Simulation summary

crystal  space group  method  result
Cs2KFeOF5  I4mm  r2SCAN+U  electron effective mass 4.90 m₀
N3H  Cc  r2SCAN+rVV10 shifted to the HSE06 gap  refractive index at 589 nm normal to the ab plane 1.40; refractive index along the b axis at 589 nm 1.98; real part of the refractive index for E ∥ a at 589 nm 1.98
Mg₃Al₂Se₆  R3, rhombohedral  r2SCAN+rVV10  first-order pressure coefficient of the electronic gap 71.3 meV/GPa; calculated derivative of the band gap with respect to ln V -2.64 eV; calculated logarithmic volume derivative of the minimum direct bandgap -2.70 eV; bulk modulus 37.1 GPa
Zr2CoPdZn  P21/m  DFT-r2SCAN  mean Bader atomic volume of zirconium 14.7 Å3; mean Bader atomic volume of cobalt 16.4 Å3; mean Bader atomic volume of palladium 23.5 Å3; mean Bader atomic volume of zinc 15.3 Å3
Bi₂Sn₂S₅  P3̄m1, trigonal  r2SCAN+rVV10  EFG Vzz (Bi) 0.35 ×10²¹ V/m²; (Vxx − Vyy)/Vzz at the Bi site 0.00; magnitude of e²qQ/h at the Bi site 3.57 MHz; highest-frequency Bi NQR line 0.595 MHz; EFG Vzz (Sn) -0.172 ×10²¹ V/m²; (Vxx − Vyy)/Vzz at the Sn site 0.00
Y3Cu2In4  C2/m  DFT-r2SCAN  E_form -0.50 eV atom⁻¹
ScZrMn₄  F4̄3m, cubic  DFT-r2SCAN  E_form -0.12 eV atom⁻¹
RbAgCdS₂  Cmme, orthorhombic  r2SCAN+rVV10  electron effective mass 0.39 m₀
TaMn₂Co₃  Cmmm, orthorhombic  DFT-r2SCAN  average QTAIM charge of Ta 1.09 e; average QTAIM charge of Mn 0.46 e; average QTAIM charge of Co -0.67 e
Sc5Rh2Al4  Pbam  DFT-r2SCAN  imaginary part of the dielectric constant due to interband transitions at 0.5 eV 99; imaginary part of the dielectric constant due to interband transitions at 0.75 eV 57; imaginary part of the dielectric constant due to interband transitions at 1 eV 34; imaginary part of the dielectric constant due to interband transitions at 1.25 eV 24; imaginary part of the dielectric constant due to interband transitions at 1.5 eV 22; imaginary part of the dielectric constant due to interband transitions at 2 eV 18
Ba₇AgAu₄  Cm, monoclinic  DFT-r2SCAN  atomic volume 41.2 Å³ per atom
Rb₆NpO₆  R3̄, rhombohedral  r2SCAN+U  local magnetic moment on Np 1.10 Bohr magnetons; local magnetic moment on O -0.05 Bohr magnetons